## Pb6S2TeSe3 (space group C2)
TPSSh results
remark: doubtful: it includes the strain energy of another functional's geometry
ΔH_mix relative to Pb3SSe2 (C2/m) and Pb3STe2 (C2/m): 6.110 meV/atom